Simulation summary

| crystal | space group | system | theory | result |
|---|---|---|---|---|
| Hf2TaNbCr8 | P-4m2 | superlattice with a 1 + 1 repeat | r2SCAN | density 10.24 g/cm^3; average nearest-neighbour interatomic distance 2.603 angstrom; unit cell dimension a 4.934 angstrom; unit-cell parameter c 6.970 angstrom; average distance between Nb and its 16 nearest neighbours 2.926 angstrom; average distance between Ta and its 16 nearest neighbours 2.921 angstrom |
| CeAgOS | P4/nmm | - | PBEsol | density 7.205 g/cm^3; average nearest-neighbour interatomic distance 2.495 angstrom; unit cell dimension a 3.921 angstrom; unit-cell parameter c 8.877 angstrom; average distance between Ag and its 4 nearest neighbours 2.672 angstrom |
| FrKAgAuTe2 | P3m1 | superlattice with a 1 + 1 repeat | r2SCAN | density 6.501 g/cm^3; average nearest-neighbour interatomic distance 3.114 angstrom; unit cell dimension a 4.775 angstrom; unit-cell parameter c 10.63 angstrom; average distance between Ag and its 3 nearest neighbours 2.757 angstrom; average distance between Au and its 3 nearest neighbours 2.757 angstrom |
| MoWPt4 | Pmmn | superlattice with a 2 + 2 repeat | r2SCAN | density 19.32 g/cm^3; average nearest-neighbour interatomic distance 2.732 angstrom; unit cell dimension a 2.765 angstrom; b-axis lattice constant 3.966 angstrom; unit-cell parameter c 16.62 angstrom; average distance between W and its 12 nearest neighbours 2.774 angstrom |
| Ag2AlGaO4 | P-3m1 | 1 + 1 superlattice | HSE06 | density 6.760 g/cm^3; average nearest-neighbour interatomic distance 1.996 angstrom; unit cell dimension a 2.945 angstrom; unit-cell parameter c 12.31 angstrom; average distance between Al and its 6 nearest neighbours 1.942 angstrom; average distance between Ga and its 6 nearest neighbours 1.982 angstrom |
| FeRuNi2Au4 | P4mm | superlattice with a 2 + 2 repeat | PBEsol | density 15.49 g/cm^3; average nearest-neighbour interatomic distance 2.580 angstrom; unit cell dimension a 2.741 angstrom; unit-cell parameter c 30.30 angstrom; average distance between Fe and its 12 nearest neighbours 2.627 angstrom; average distance between Ru and its 12 nearest neighbours 2.685 angstrom |
| LaPdGa2Ge | Imm2 | - | r2SCAN | density 7.763 g/cm^3; average nearest-neighbour interatomic distance 2.681 angstrom; unit cell dimension a 4.229 angstrom; b-axis lattice constant 4.310 angstrom; unit-cell parameter c 10.74 angstrom; average distance between Ge and its 5 nearest neighbours 2.572 angstrom |
| Zr2Ti2Ag | Cmmm | superlattice with a 1 + 1 repeat | r2SCAN | density 6.550 g/cm^3; average nearest-neighbour interatomic distance 2.983 angstrom; unit cell dimension a 4.334 angstrom; b-axis lattice constant 21.15 angstrom; unit-cell parameter c 4.272 angstrom; average distance between Zr and its 12 nearest neighbours 3.031 angstrom |
| BaSrMg2Co2Ga4 | P4/mmm | superlattice with a 1 + 1 repeat | PBEsol | density 5.390 g/cm^3; average nearest-neighbour interatomic distance 2.525 angstrom; unit cell dimension a 4.628 angstrom; unit-cell parameter c 9.643 angstrom; average distance between Ba and its 12 nearest neighbours 3.333 angstrom; average distance between Sr and its 12 nearest neighbours 3.304 angstrom |
| Hf2AuIn | I4/mmm | - | r2SCAN | density 13.91 g/cm^3; average nearest-neighbour interatomic distance 3.034 angstrom; unit cell dimension a 4.340 angstrom; unit-cell parameter c 8.481 angstrom; average distance between In and its 12 nearest neighbours 3.045 angstrom |
| SrNiRuSiGe | Imm2 | superlattice with a 3 + 3 repeat | r2SCAN | density 6.407 g/cm^3; average nearest-neighbour interatomic distance 2.536 angstrom; unit cell dimension a 4.046 angstrom; b-axis lattice constant 4.054 angstrom; unit-cell parameter c 33.00 angstrom; average distance between Ge and its 4 nearest neighbours 2.401 angstrom |
| MgSnSe2 | P4/nmm | superlattice with a 4 + 4 repeat | PBEsol | density 5.284 g/cm^3; average nearest-neighbour interatomic distance 2.745 angstrom; unit cell dimension a 4.085 angstrom; unit-cell parameter c 22.67 angstrom; average distance between Sn and its 6 nearest neighbours 2.927 angstrom; average distance between Mg and its 6 nearest neighbours 2.815 angstrom |
| scandium niobate | P2_12_12 | - | HSE06 | density 4.817 g/cm^3; average nearest-neighbour interatomic distance 1.985 angstrom; unit cell dimension a 4.723 angstrom; b-axis lattice constant 5.151 angstrom; unit-cell parameter c 5.720 angstrom; average distance between Sc and its 4 nearest neighbours 2.053 angstrom |
| Ru2SiGe | R-3m | 2 + 2 superlattice | r2SCAN | density 9.649 g/cm^3; average nearest-neighbour interatomic distance 2.520 angstrom; unit cell dimension a 4.183 angstrom; unit-cell parameter c 20.63 angstrom; average distance between Si and its 8 nearest neighbours 2.551 angstrom; average distance between Ge and its 8 nearest neighbours 2.585 angstrom |
| Zr2NbVC2N2 | P2/m | superlattice with a 2 + 2 repeat | r2SCAN | density 6.997 g/cm^3; average nearest-neighbour interatomic distance 2.197 angstrom; unit cell dimension a 5.438 angstrom; b-axis lattice constant 3.084 angstrom; unit-cell parameter c 10.71 angstrom; conventional unit-cell parameter β 90.31 ° |
| TiNbCu4Al2 | P4/mmm | superlattice with a 2 + 2 repeat | r2SCAN | density 6.809 g/cm^3; average nearest-neighbour interatomic distance 2.577 angstrom; unit cell dimension a 2.842 angstrom; unit-cell parameter c 27.10 angstrom; average distance between Ti and its 12 nearest neighbours 2.752 angstrom; average distance between Nb and its 12 nearest neighbours 2.794 angstrom |